Computed values

Formula, Space group, Functional, Remark, Result
trigonal HfSi₂C₃, P3m1, PBEsol, -, lowest q = 0 optical phonon frequency ν_opt (minus sign if imaginary) -27.99 cm⁻¹
rhombohedral Ca₂CdTeO₆, R3, PBEsol, -, lowest q = 0 optical phonon frequency ν_opt (minus sign if imaginary) 120.6 cm⁻¹; average electronic part of the relative permittivity 4.231; mean long-wavelength refractive index 2.057; birefringence (ne − no) -0.019
trigonal In₂Al₄N₃As₃, P3m1, PBEsol, without LO-TO splitting, highest optical phonon frequency at Γ 674 cm⁻¹
AlNbO4, F-43m, PBEsol, -, E_form -2.78 eV atom⁻¹
hexagonal SrAuSb, P6̄m2, PBEsol+D3(BJ), -, density of electronic states g(E) within roughly 0.2 eV on either side of the Fermi level 0.199 states/eV per atom
Cs4OBrI, I4mm, r²SCAN+D3(BJ)-ATM, without LO-TO splitting, highest optical phonon frequency at Γ 202 cm⁻¹
AuCu2Zn, I-4m2, HISS, -, atomic volume 13.9 Å3/atom
rhombohedral SbGa₃P₃As, R3m, r2SCAN, -, E_form -0.21 eV atom⁻¹